Within DFT (r2SCAN), an O atom (bonded to 3 In and 1 Zn; 3.99 Å from the defect) at interstitial H (charge -1; as H on metal; nearest metals In at 1.9 Å, In at 2.1 Å, Zn at 2.7 Å, Zn at 2.9 Å and In at 3.1 Å) in In-Ga-Zn oxide (amorphous, 5:1:6 metal atomic ratio) (remark: not checked against measurements; a learned potential made the glass; usually not the lowest form at this charge; without the cell's charged background, about 0.2 eV higher per unit of positive charge; with the core hole its sign may differ) is found to have an initial-state O 1s core-level binding energy shift relative to the O average in the defect-free film of -0.69 eV and an O 1s BE shift (initial state only, same atom, defective minus pristine) of -0.03 eV.
Within DFT (r2SCAN), Sn on P's site in zinc-blende GaP (F-43m) (net spin 2 μB at charge +1 and 1 μB at charge 0) (remark: the spin is unsure; from an extrapolated curve; such values missed their lab check) is found to have a reorganisation energy λ for q = +1, starting at the q = 0 equilibrium geometry of 0.12 eV and a Huang–Rhys factor S for relaxation in charge state +1 from the geometry of charge state 0 of 5.8.
Within r2SCAN with a full core hole, an O atom (of a hydroxyl; neighbours Ga at 1.93 Å (which has 5 O), Zn at 2.18 Å (5 O), Zn at 2.24 Å (5 O); H at 0.971 Å; 0.97 Å from the defect) at interstitial H (charge +1; as a hydroxyl; nearest metals Ga at 2.3 Å, Zn at 2.6 Å, Zn at 2.6 Å, Ga at 3.0 Å and Zn at 3.3 Å) in amorphous Ga-Zn oxide (Ga:Zn = 2:1) (remark: such values missed their lab check; a learned potential made the glass) is found to have an O K-edge XANES onset shift (same atom, with defect minus without) of 1.91 eV and a change in oxygen K-edge X-ray absorption centroid energy from that of the same atom without the defect of 0.86 eV.
An In atom (bonded to 5 O and 1 H; to 5 O without the defect; 2.03 Å from the defect) at interstitial H (charge -1; as H on metal; nearest metals In at 1.9 Å, In at 2.0 Å, Ga at 2.7 Å, In at 3.2 Å and In at 3.2 Å) in a-InGaO (In:Ga = 3:1) was studied in DFT (r2SCAN) (remark: not checked against measurements; a learned potential made the glass; usually not the lowest form at this charge; includes a lasting rearrangement of the glass; without the cell's charged background, about 0.2 eV higher per unit of positive charge; with the core hole its sign may differ), where its initial-state In 1s core-level binding energy shift relative to the In average in the defect-free film equals -0.23 eV and its In 1s BE shift (initial state only, same atom, defective minus pristine) equals -0.03 eV.
An O atom (bonded to 3 Hf at 2.07 to 2.23 Å; 0.0 Å from the defect's centre; 1.6 Å into the amorphous HfO2 from the interface) at an O dangling bond (backed by three Hf) (charge -1; 1.6 Å into the amorphous HfO2 from the interface) in a stack of amorphous HfO2/monolayer WS2 stack was studied in HSE06 ΔSCF on HSE06+D3(BJ) geometries (remark: atoms' shifts narrowly missed their lab check; one small model of the interface), where its EB − ⟨EB⟩ for O 1s (average taken inside the amorphous HfO2 without the defect) equals -1.24 eV.
Within HSE06 (relaxed in HSE06), one F atom replacing one O atom in amorphous In-Ga oxide (In:Ga atomic ratio 2:1) (O site, first coordination shell in the undefected structure: 2 Ga (1.86, 1.94 Å) + 1 In (2.26 Å)) (remark: a learned potential made the glass; not checked against measurements; one site in one model) is found to have a Fermi level, counted upwards from the conduction band minimum, at which the ion takes two electrons and parts into a neutral O vacancy and a distant ion (charge +1) of 1.11 eV.
A Pb dopant on a Ga site in gallium mononitride (charge 0, spin 1/2, about C3v symmetry, nucleus: N with 3 Ga at 1.92 Å and 1 Pb at 2.25 Å, with the most spin) was studied in hybrid DFT (HSE06), where its principal component of A(¹⁴N) with the smallest absolute value equals 48.4 MHz, its ¹⁴N HFC principal value Aii (second largest in magnitude) equals 48.4 MHz, its largest-magnitude principal value of the ¹⁴N hyperfine tensor equals 78.4 MHz and its core-polarization correction to the ¹⁴N Fermi-contact hyperfine coupling equals -9.38 MHz.
Y at the Σ5 (310)[001] symmetric tilt grain boundary in fcc Cu (one solute atom per 0.81 nm²) was studied in DFT (r2SCAN) (remark: this method missed its lab check), where its segregation energy at the most stable site, relative to a substitutional site in bulk Cu (negative = favorable segregation) equals -2.26 eV.
A Tc dopant on a Ge site in rutile germanium oxide (charge -1, spin 1, about D2h symmetry, nucleus: O with 2 Ge at 1.83 to 1.85 Å and 1 Tc at 2.01 Å, 2.01 Å from the atom with the most spin, mean of 4 alike) was studied in PBEsol on HSE06 geometries, where its ¹⁷O isotropic hyperfine coupling constant equals 0.58 MHz, its ¹⁷O anisotropic HFCC A_aniso (A∥ = A_iso + 2A_aniso) equals -4.97 MHz, its ¹⁷O CQ equals 6.22 MHz and its site spin magnetisation (Voronoi-cell integration) equals 0.069 electrons.
A C dopant on an O site neighboring the O vacancy in monoclinic hafnium dioxide (P21/c, monoclinic) (first O site 4-coordinate by Hf, mean 2.20 Å, second O site 3-coordinate by Hf, mean 2.08 Å, spin-only moments 1 μB (charge +1) and 0 μB (charge 0)) was studied in DD-r2SCAN (remark: one charge is never the lowest (negative U)), where its donor level (+/0) above Ev equals 2.84 eV and its donor ionization energy (+/0) equals 3.74 eV.
Within harmonic transition-state theory on r2SCAN+rVV10//rev-vdW-DF2, the ligand dissociation step (cyclo[C(CHCH3)CHCHCHCH])Rh(CHD)(ad) → cyclo[C(CHCH3)CHCHCHCH](ad) + Rh(CHD)(ad) on the (111) facet of Rh (chd: 1,3-cyclohexadiene) (remark: the same calculation in rev-vdW-DF2 missed its lab check on barriers; the slab's lower magnetic state isn't used) is found to have a log10(k_rev/s⁻¹) at 300 °C, per site at unit coverages of 4.0.
A N dopant on an O site neighboring the Zn vacancy in zinc monoxide (net magnetization 2 μB (q = -1), 1 μB (q = -2)) was studied in DD-r2SCAN + one-dimensional multiphonon theory with HSE06 coupling (remark: one charge is never the lowest (negative U); such values missed their lab check badly, and real capture can be far faster), where its electron capture cross section by direct multiphonon emission at 300 K for the defect in charge state -1 equals 1.6e-18 cm².